Simulation summary

Ta7Ru (Im-3m)
functional: r²SCAN
ρ: 16.37 g/cc
mean NN distance: 2.825 Å
cell length a: 6.523 Å
avg. NN distance at the Ru site (8 neighbors): 2.825 Å

hexagonal Hf3GeC2 (P63/mmc)
functional: r²SCAN
ρ: 11.92 g/cc
mean NN distance: 2.359 Å
cell length a: 3.300 Å
lattice constant c: 18.68 Å
avg. NN distance at the Ge site (12 neighbors): 3.075 Å

InAl6P2As5 (Imm2)
functional: r²SCAN
ρ: 3.699 g/cc
mean NN distance: 2.443 Å
cell length a: 4.011 Å
lattice parameter b: 4.018 Å
lattice constant c: 39.73 Å
avg. NN distance at the In site (4 neighbors): 2.567 Å

trigonal ordered InP0.375Sb0.625 (P3m1)
functional: r²SCAN
ρ: 5.331 g/cc
mean NN distance: 2.689 Å
cell length a: 4.455 Å
lattice constant c: 29.36 Å
avg. NN distance at the In site (4 neighbors): 2.740 Å

trigonal cobalt titanium silicide (Co3Ti2Si) (P-3m1)
functional: GGA-PBEsol
ρ: 7.001 g/cc
mean NN distance: 2.464 Å
cell length a: 4.056 Å
lattice constant c: 5.004 Å
avg. NN distance at the Ti site (14 neighbors): 2.665 Å

monoclinic Zn3Pb5Se4Te4 (Cm)
functional: r²SCAN
ρ: 6.131 g/cc
mean NN distance: 2.642 Å
cell length a: 19.68 Å
lattice parameter b: 8.532 Å
lattice constant c: 6.657 Å
lattice angle β of the conventional cell: 94.28 deg

Pt3RhCo6 (P3m1)
functional: GGA-PBEsol
ρ: 13.88 g/cc
mean NN distance: 2.510 Å
cell length a: 2.635 Å
lattice constant c: 20.73 Å
avg. NN distance at the Pt site (12 neighbors): 2.644 Å

triclinic In2Ga2B4AsP7 (P1), ordered, space group P1, 25% unlike pairs
functional: HSE
ρ: 4.337 g/cc
mean NN distance: 2.112 Å
cell length a: 6.210 Å
lattice parameter b: 7.105 Å
lattice constant c: 7.366 Å

Ta2NbMo3 (R-3m)
functional: r²SCAN
ρ: 11.85 g/cc
mean NN distance: 2.780 Å
cell length a: 5.244 Å
lattice constant c: 13.10 Å
avg. NN distance at the Ta site (16 neighbors): 3.130 Å

tetragonal intermetallic Ru3Pt2NiAl2 (P4/mmm)
functional: GGA-PBEsol
ρ: 12.55 g/cc
mean NN distance: 2.595 Å
cell length a: 2.755 Å
lattice constant c: 14.05 Å
avg. NN distance at the Pt site (12 neighbors): 2.732 Å

orthorhombic tantalum niobium tungsten telluride (TaNb2WTe8) (Imm2)
functional: r²SCAN+rVV10
ρ: 8.154 g/cc
mean NN distance: 2.769 Å
cell length a: 3.668 Å
lattice parameter b: 27.49 Å
lattice constant c: 6.347 Å
avg. NN distance at the Te site (3 neighbors): 2.782 Å

tetragonal intermetallic BaAgIn6 (P4/mmm)
functional: r²SCAN
ρ: 6.976 g/cc
mean NN distance: 2.992 Å
cell length a: 4.997 Å
lattice constant c: 8.906 Å
avg. NN distance at the In site (5 neighbors): 2.932 Å

B2NAs (P3m1)
functional: r²SCAN+rVV10
ρ: 3.826 g/cc
mean NN distance: 1.893 Å
cell length a: 2.574 Å
lattice constant c: 25.09 Å
As-site bond distance averaged over the first neighbor shell: 2.374 Å

hexagonal intermetallic Mg7Sn (P-6m2)
functional: r²SCAN
ρ: 2.675 g/cc
mean NN distance: 3.136 Å
cell length a: 6.300 Å
lattice constant c: 5.216 Å
avg. NN distance at the Sn site (12 neighbors): 3.169 Å

W (Im-3m)
functional: r²SCAN
ρ: 19.19 g/cc
mean NN distance: 2.744 Å
cell length a: 3.169 Å
avg. NN distance at the W site (8 neighbors): 2.744 Å
experimental value: density 19.3 g/cm³ (bcc, wire), a = 3.165 Å (α, bcc, 298 K)

tetragonal copper silver chromium oxide (CuAgCrO4) (I-4)
functional: HSE
ρ: 4.396 g/cc
mean NN distance: 1.802 Å
cell length a: 5.133 Å
lattice constant c: 8.238 Å
avg. NN distance at the Cu site (4 neighbors): 2.013 Å